Computed values

crystal; system; functional; remark; most stable defect charge state at the valence-band edge of 4H-SiC [e]; stable charge q for a Fermi energy at the 4H-SiC conduction-band edge [e]
a Si vacancy with added H near the interface of SiO2 on 4H-SiC(11-20); 2.3 Å into the 4H-SiC from interface 1; HSE; "one site in one model; shallow levels aren't counted; the passivant doesn't stay bonded at the defect; the defect moves or rebonds away from this site; its rebonding leaves an atom further out short of a bond; its depth differs with its charge"; 2; -3